## near-interface oxygen vacancy in a-HfO2/a-Al2O3, a-Al2O3 side, 0.1 Å from interface 1, local coordination 1 Al + 2 Hf
DFT-r2SCAN results
remark: one site in one model; a metastable level in HSE06; a nearby site is lower; a lower state of another sort isn't counted; the same calculation in HSE06 missed its lab check
thermodynamic charge-state transition energy (+1/0) measured from the valence band top of amorphous HfO2: 3.17 eV